With PBEsol+SOC, we obtain for LiFeZrSnO6 (space group R3) (remark: not the ground state; doubtful: it includes the strain energy of another functional's geometry) a mixing energy relative to LiFeSn2O6 and LiFeZr2O6 in the R3 structure of 22.52 meV per atom.